When neutral Bᵢ in cubic MgNi₄Zn (F4̄3m, No. 216) (simulation box of 24 atoms) is calculated with HISS, the near-Fermi-level density of states (DOS, window half-width ≈ 0.4 eV) is 0.458 states/eV per atom.
When trigonal TaWSSe₃ (P3m1, No. 156) is calculated with rVV10, the near-Fermi-level density of states (DOS, window half-width ≈ 0.4 eV) is 0.379 states/eV per atom.
When orthorhombic CaAl₄ (Fmmm, No. 69) is calculated with MS-PBEl, the near-Fermi-level density of states (DOS, window half-width ≈ 0.4 eV) is 0.324 states/eV per atom.
When a neutral Zn-on-Nb antisite in TiNbPdZn (P4mm) (32-atom cell) is calculated with r2SCAN+D3(BJ), the near-Fermi-level density of states (DOS, window half-width ≈ 0.4 eV) is 0.695 states/eV per atom.
We ran PBEsol on cubic LaPd₄Hg (F4̄3m, No. 216) and found that its near-Fermi-level density of states (DOS, window half-width ≈ 0.4 eV) is 0.411 states/eV per atom.
We ran HSE06 on neutral Cᵢ in trigonal Hf₃Ti₂W₃C₄ (P3m1, No. 156) (simulation box of 48 atoms) (remark: doubtful: the cells may differ in a second way, such as a distortion that only some of them made, so their differences needn't come from the stated change) and found that its near-Fermi-level density of states (DOS, window half-width ≈ 0.4 eV) is 0.456 states/eV per atom.
We ran TM on In_Sn (site 1 of 2) in monoclinic Cd₃Sn₄HgTe₈ (C2/m, No. 12) (sublattice concentration 1/8) and found that its near-Fermi-level density of states (DOS, window half-width ≈ 0.4 eV) is 0.298 states/eV per atom.
When a neutral Pd-on-Cu antisite (site 1 of 2) in Pd3Cu3Sn2 (Pmm2) (32-atom cell) is calculated with HSE12s, the near-Fermi-level density of states (DOS, window half-width ≈ 0.4 eV) is 0.271 states/eV per atom.
When VNiGa (P-6m2) is calculated with vdW-DF-C09, the near-Fermi-level density of states (DOS, window half-width ≈ 0.4 eV) is 0.992 states/eV per atom.
We ran GFN1-xTB (tight binding) on neutral V_C in triclinic Ge₆SiC (P1, No. 1) (simulation box of 32 atoms) and found that its near-Fermi-level density of states (DOS, window half-width ≈ 0.4 eV) is 0.227 states/eV per atom.
We ran r2SCAN on Na substituting for Fe in FeSi2 (P4/mmm) (25% Na) and found that its near-Fermi-level density of states (DOS, window half-width ≈ 0.4 eV) is 0.214 states/eV per atom, its spin polarisation near the Fermi level is 63.90 %, its M_tot per cell is 2.994 Bohr magnetons and its maximum local spin moment is 1.320 Bohr magnetons.
We ran r2SCAN+SOC on a neutral Pd-on-Hf antisite in HfPd4In3 (I4/mmm) (32-atom cell) and found that its near-Fermi-level density of states (DOS, window half-width ≈ 0.4 eV) is 0.337 states/eV per atom.
We ran PBEsol on Sn_In in hexagonal Zr₅InPb₃ (P6₃/mcm, No. 193) (sublattice concentration 1/4) and found that its near-Fermi-level density of states (DOS, window half-width ≈ 0.4 eV) is 0.657 states/eV per atom.
When orthorhombic LiW₁₅ (Cmmm, No. 65) (middle one of the dopant pairs) is calculated with PBEsol, the near-Fermi-level density of states (DOS, window half-width ≈ 0.4 eV) is 0.494 states/eV per atom.
When hexagonal TaZn₃ (P6₃/mmc, No. 194) is calculated with PBEsol, the near-Fermi-level density of states (DOS, window half-width ≈ 0.4 eV) is 0.361 states/eV per atom.
When a neutral Pt-on-Ca antisite in CaPtAl (Pbcm) (24-atom cell) is calculated with BEEF-vdW, the near-Fermi-level density of states (DOS, window half-width ≈ 0.4 eV) is 0.434 states/eV per atom.
When tetragonal PtPd₄Ag₄ (I4/mmm, No. 139) is calculated with PBEsol, the near-Fermi-level density of states (DOS, window half-width ≈ 0.4 eV) is 0.684 states/eV per atom.
When neutral V_Zr (17-fold site) in trigonal Zr₅Sb₃S (P3̄1m, No. 162) (simulation box of 54 atoms) is calculated with r2SCAN+rVV10, the near-Fermi-level density of states (DOS, window half-width ≈ 0.4 eV) is 0.530 states/eV per atom.
We ran HSE06 on CaHgGe (P4/nmm) and found that its near-Fermi-level density of states (DOS, window half-width ≈ 0.4 eV) is 0.217 states/eV per atom.
We ran r2SCAN on tetragonal Ca₂Zn₇In (P4̄m2, No. 115) and found that its near-Fermi-level density of states (DOS, window half-width ≈ 0.4 eV) is 0.415 states/eV per atom.
We ran WC on tetragonal AuLi₄ (I4/m, No. 87) and found that its near-Fermi-level density of states (DOS, window half-width ≈ 0.4 eV) is 0.347 states/eV per atom.
When N_O in anti-CdI2-type Ti₂O (with 25% nitrogen) is calculated with rev-vdW-DF2 (remark: doubtful: the average over energy may be far from the value at the Fermi level itself, and can even change the other way), the near-Fermi-level density of states (DOS, window half-width ≈ 0.4 eV) is 0.507 states/eV per atom.
We ran PBEsol on Bi_Ti (site 2 of 2) in tetragonal TiAl₃ (I4/mmm, No. 139) (with 25% bismuth) and found that its near-Fermi-level density of states (DOS, window half-width ≈ 0.4 eV) is 0.380 states/eV per atom.
We ran HISS on tetragonal Hf₃Ru₂Ga (P4/mmm, No. 123) and found that its near-Fermi-level density of states (DOS, window half-width ≈ 0.4 eV) is 0.449 states/eV per atom.